Compound	Symmetry	System	measured	Functional	Remark	Result
Cu$_3$HfTi	P4/nmm, tetragonal	-	-	MACE-MPA-0 (machine-learned potential)	without LO-TO splitting	highest phonon wavenumber at q = 0 (without LO–TO splitting) 269 cm^-1
HgTe	F$\bar{4}$3m, cubic	substitutional Fe impurity at the Hg site, 1 in every 16 substituted	-	N12	doubtful: the moment doesn't fit the electron count, so bands are partly filled on this k-mesh	total magnetization of the cell 3.743 Bohr magnetons; maximum local spin moment 2.822 Bohr magnetons
Al$_3$Co$_2$Ni$_2$Pt	Cmmm, orthorhombic	neutral vacancy on the Al sublattice (14-fold site), 32-atom supercell	-	DFT (PBEsol)	-	mean outward NN displacement Δr around the defect -0.023 Å; max. displacement of host atoms 0.057 Å
Ge$_2$SbSr$_5$	Fmmm, orthorhombic	neutral vacancy on the Sr sublattice (14-fold site), 32-atom cell, chemical potentials of the pure elements	-	PET-OMat-S (machine-learned potential)	-	formation enthalpy 0.76 eV
Co$_2$Fe$_3$Ni$_3$	P4mm, tetragonal	(110) surface, thickness t = 3.4 Å	-	HSE06 hybrid DFT	doubtful	vacuum work function 4.17 eV
Li2TlAlSe4	I-4	neutral Tl vacancy, 40-atom cell	-	mBJ	-	total magnetization of the cell 1 Bohr magnetons; maximum local spin moment 0.325 Bohr magnetons
BRh$_6$Ti$_2$	Fm$\bar{3}$m, cubic	-	a = 7.819 Å (298 K)	r2SCAN meta-GGA	-	a 7.835 Å
α′-Ag$_3$In	-	(111) surface, thickness t = 7.2 Å	-	BEEF-vdW	doubtful: the k-mesh, or the interpolation on it, may be too coarse	DOS within ~0.2 eV of E$_F$ 0.579 states/eV per atom
CuGa$_2$V	P4/mmm, tetragonal	-	-	r2SCAN meta-GGA	-	a 3.842 Å; unit-cell parameter c 3.614 Å
Au$_2$Ca$_5$Sn	Fmmm, orthorhombic	neutral vacancy on the Sn sublattice, 32-atom supercell	-	r2SCAN meta-GGA	-	DOS within ~0.4 eV of E$_F$ 0.628 states/eV per atom
BaSrCrO4	P21/m	(010) surface, 14.4 Å film	-	HSE06 hybrid DFT	-	ionization potential (IP) 4.88 eV
Au$_3$CuTiZr	Imm2, orthorhombic	-	-	PET-OMat-S (machine-learned potential)	-	shear modulus (VRH average) 39.53 GPa; VRH-averaged elastic modulus E 108.4 GPa; highest Γ-point phonon frequency of the simulation cell 233.4 cm^-1; E$_{mix}$ (ref. Zr$_2$CuAu$_3$ and Ti$_2$CuAu$_3$, both P4mm) 9.772 meV per atom; Poisson's ratio (Hill) 0.371; v$_L$ (polycrystal) 3.901 km s⁻¹
Fe$_2$NiV	P4/mmm, tetragonal	neutral vacancy on the Ni sublattice, 32-atom cell, chemical potentials of the pure elements	-	MACE-MPA-0 (machine-learned potential)	-	formation enthalpy 2.15 eV
Sc5Si2Te2	-	(001) film, about 11 Å thick (on the ordered crystal's own axes), with Y for the outermost Sc	-	HSE06 hybrid DFT	-	DOS within ~0.2 eV of E$_F$ 0.615 states/eV per atom
Ge$_9$Sn$_7$	P3m1, trigonal	neutral vacancy on the Ge sublattice (site 3 of 9), 48-atom supercell	-	r2SCAN meta-GGA	-	mean outward NN displacement Δr around the defect -0.447 Å; max. displacement of host atoms 0.604 Å
Bi$_3$Pd$_4$	I4/mmm, tetragonal	(101) surface, thickness t = 3.5 Å	-	r2SCAN meta-GGA	doubtful	DOS within ~0.2 eV of E$_F$ 0.518 states/eV per atom